Task: estimate the r2SCAN+rVV10 result for the (110) surface of Ti2WAl (space group P4/mmm) (9.1 Å film).
Answer: surface energy σ 2.6 J m⁻²

Q: What does LDA give for the (100) surface plane of Ni₅Ga₂Sb (space group I4/mmm) (3.7 Å thick layer) (remark: doubtful: it includes the strain energy of another functional's geometry)?
A: The surface energy σ is 1.7 J m⁻².

Q: What does TM give for the (100) surface plane of Ru₄NiSi₅ (space group C2/m) (17.6 Å thick layer) (remark: doubtful: it includes the strain energy of another functional's geometry)?
A: The surface energy σ is 2.2 J m⁻².

Q: What does LDA give for the (101̄0) surface plane of GaBiTe₂ (space group R3̄m) (3.8 Å thick layer) (remark: doubtful: it includes the strain energy of another functional's geometry)?
A: The surface energy σ is 0.5 J m⁻².

Q: What does r2SCAN give for the (100) surface plane of Pd₈AgTe₂ (space group C2/m) (13.8 Å thick layer)?
A: The surface energy σ is 0.6 J m⁻².

Q: What does vdW-DF2 give for the (101) surface plane of Ir₃Si (space group I4/mcm) (6.6 Å thick layer) (remark: doubtful: it includes the strain energy of another functional's geometry)?
A: The surface energy σ is 1.7 J m⁻².

Task: estimate the PET-OMat-S (machine-learned potential) result for the (010) surface plane of Ta₂Co₃Cu₃ (space group Cm) (3.6 Å thick layer).
Answer: surface energy σ 2.1 J m⁻²

Q: What does r2SCAN give for the (010) surface of ScZnSn (space group Pnma) (6.4 Å film)?
A: The surface energy σ is 1.1 J m⁻².

Q: What does r2SCAN give for the (001) surface plane of Ir₈Rh₂Co (space group C2/m) (11.6 Å thick layer)?
A: The surface energy σ is 3.0 J m⁻².

Task: estimate the HSE06 result for the (112̄0) surface plane of BaAgP (space group P6₃/mmc) (11.1 Å thick layer).
Answer: surface energy σ 0.8 J m⁻²

Q: What does r2SCAN give for the (112̄0) surface plane of RaWF₆ (space group R3̄m) (3.8 Å thick layer)?
A: The surface energy σ is 0.3 J m⁻².

Task: estimate the BEEF-vdW result for the (100) surface of Fe2Ni (space group Pnma) (10.0 Å film) (remark: doubtful: it includes the strain energy of another functional's geometry).
Answer: surface energy σ 2.3 J m⁻²

Task: estimate the LDA result for the (11-20) surface of SrAgCu2 (space group R3m) (8.6 Å film) (remark: doubtful: it includes the strain energy of another functional's geometry).
Answer: surface energy σ 1.3 J m⁻²

Task: estimate the HSE06 result for the (100) surface of SrCaHgP2 (space group Cmc21) (8.5 Å film).
Answer: surface energy σ 0.9 J m⁻²

Task: estimate the PBEsol result for the (010) surface plane of CaAuInGa (space group Cmc2₁) (15.8 Å thick layer).
Answer: surface energy σ 0.8 J m⁻²

Q: What does HSE06 give for the (100) surface plane of Ta₄MoVC₆ (space group C2/m) (9.3 Å thick layer) (remark: doubtful: it includes the strain energy of another functional's geometry)?
A: The surface energy σ is 3.4 J m⁻².

Task: estimate the HSEsol result for the (100) surface of Pd3AsSe (space group C2/m) (15.3 Å film) (remark: doubtful: it includes the strain energy of another functional's geometry).
Answer: surface energy σ 0.5 J m⁻²

Task: estimate the PBEsol result for the (001) surface plane of ZrMnGe (space group I4/mmm) (13.5 Å thick layer).
Answer: surface energy σ 1.5 J m⁻²

Task: estimate the r2SCAN+rVV10 result for the (100) surface plane of RbK₂OsO₄ (space group I4̄m2) (12.7 Å thick layer) (remark: doubtful: the reference from which the result counts may be unsound).
Answer: surface energy σ 0.6 J m⁻²

Task: estimate the rev-vdW-DF2 result for the (110) surface of CaSn2S3 (space group I4/mmm) (5.7 Å film) (remark: doubtful: it includes the strain energy of another functional's geometry).
Answer: surface energy σ 0.3 J m⁻²

Q: What does HSE06 give for the (010) surface plane of ScZr₄In (space group Cmmm) (21.2 Å thick layer) (remark: doubtful: it includes the strain energy of another functional's geometry)?
A: The surface energy σ is 2.1 J m⁻².

Q: What does r2SCAN give for the (100) surface of MoIr4Cu3Al4 (space group C2) (4.1 Å film)?
A: The surface energy σ is 2.4 J m⁻².

Task: estimate the PBEsol result for the (100) surface plane of ditantalum silicide (space group I4/mcm) (15.3 Å thick layer).
Answer: surface energy σ 3.4 J m⁻²

Task: estimate the LDA result for the (001) surface plane of Cs₄CaF₅ (space group I4/m) (4.5 Å thick layer) (remark: doubtful: it includes the strain energy of another functional's geometry).
Answer: surface energy σ 0.4 J m⁻²

Task: estimate the PBEsol result for the (112̄0) surface plane of Ni₂AuInSb (space group P3m1) (4.2 Å thick layer).
Answer: surface energy σ 1.1 J m⁻²

Task: estimate the PET-OMat-S (machine-learned potential) result for the (0001) surface plane of Pu₂TaRh₉ (space group P3̄m1) (20.4 Å thick layer).
Answer: surface energy σ 1.6 J m⁻²

Task: estimate the CHGNet 0.3.0 (machine-learned potential) result for the (100) surface plane of PrMnGe (space group P4/nmm) (4.0 Å thick layer).
Answer: surface energy σ 0.9 J m⁻²

Q: What does PBEsol give for the (10-10) surface of W5Mo3 (space group R32) (4.1 Å film)?
A: The surface energy σ is 3.5 J m⁻².

Q: What does PET-OMAD-S (machine-learned potential) give for the (101̄1) surface plane of tin sesquiselenide (space group R3̄c) (5.8 Å thick layer)?
A: The surface energy σ is 0.3 J m⁻².

Q: What does optB88-vdW give for the (010) surface plane of Cd₂HgTe₃ (space group Cc) (20.7 Å thick layer) (remark: doubtful: it includes the strain energy of another functional's geometry)?
A: The surface energy σ is 0.3 J m⁻².

Task: estimate the PBEsol result for the (112̄0) surface plane of cesium strontium bromide (space group R3c) (4.2 Å thick layer).
Answer: surface energy σ 0.2 J m⁻²

Task: estimate the HSE06 result for the (001) surface plane of arsenopyrite-type rhodium diantimonide (12.0 Å thick layer) (remark: doubtful: it includes the strain energy of another functional's geometry).
Answer: surface energy σ 1.0 J m⁻²